Calculated properties

We ran DFT-r2SCAN on Zr3Ti2Ga3 (P63/mcm) and found that its phonon cutoff frequency is 264 cm^-1, its centroid of the phonon DOS is 171 cm^-1, its Debye temp. (from avg. phonon frequency) is 327 K, its widest gap in the phonon density of states is 0 cm^-1, its zero-point vibrational energy is 31.7 meV per atom and its constant-volume specific heat (Cv, 298 K) is 0.325 J/g·K.
We ran DFT-r2SCAN on BeCdSi<sub>2</sub>As<sub>4</sub> (I-4) and found that its phonon cutoff frequency is 478 cm^-1, its highest Γ-point LO phonon wavenumber is 478 cm^-1, its centroid of the phonon DOS is 242 cm^-1, its Debye temp. (from avg. phonon frequency) is 463 K, its widest gap in the phonon density of states is 100 cm^-1 and its zero-point vibrational energy is 44.9 meV per atom.
When SrCuTeO6 (P312) is calculated with DFT-r2SCAN, the phonon cutoff frequency is 709 cm^-1, the highest Γ-point LO phonon wavenumber is 707 cm^-1, the centroid of the phonon DOS is 365 cm^-1, the Debye temp. (from avg. phonon frequency) is 700 K, the widest gap in the phonon density of states is 63 cm^-1 and the zero-point vibrational energy is 67.9 meV per atom.
When Ruddlesden–Popper SRO327 (Ccce) is calculated with DFT-r2SCAN (remark: may be too low, without LO-TO splitting), the phonon cutoff frequency is 654 cm^-1.
When Ba<sub>2</sub>CrS<sub>3</sub> (Pnma) is calculated with r2SCAN+rVV10, the phonon cutoff frequency is 318 cm^-1, the centroid of the phonon DOS is 156 cm^-1, the Debye temp. (from avg. phonon frequency) is 299 K, the widest gap in the phonon density of states is 20 cm^-1, the zero-point vibrational energy is 29.0 meV per atom and the constant-volume specific heat (Cv, 298 K) is 0.335 J/g·K.
When CsEr<sub>2</sub>Ag<sub>3</sub>Te<sub>5</sub> (Cmcm) is calculated with r2SCAN+rVV10, the phonon cutoff frequency is 155 cm^-1, the highest Γ-point LO phonon wavenumber is 155 cm^-1, the centroid of the phonon DOS is 89 cm^-1, the Debye temp. (from avg. phonon frequency) is 172 K, the widest gap in the phonon density of states is 0 cm^-1 and the zero-point vibrational energy is 16.6 meV per atom.
We ran r2SCAN+U on Ca5Cr3O12Cl (P63) and found that its phonon cutoff frequency is 944 cm^-1, its centroid of the phonon DOS is 347 cm^-1, its Debye temp. (from avg. phonon frequency) is 666 K, its widest gap in the phonon density of states is 243 cm^-1, its zero-point vibrational energy is 64.5 meV per atom and its constant-volume specific heat (Cv, 298 K) is 0.696 J/g·K.
When Mg2Ga2Te2S3 (P-3m1) is calculated with r2SCAN+rVV10, the phonon cutoff frequency is 445 cm^-1, the centroid of the phonon DOS is 184 cm^-1, the Debye temp. (from avg. phonon frequency) is 353 K, the widest gap in the phonon density of states is 71 cm^-1, the zero-point vibrational energy is 34.3 meV per atom and the constant-volume specific heat (Cv, 298 K) is 0.385 J/g·K.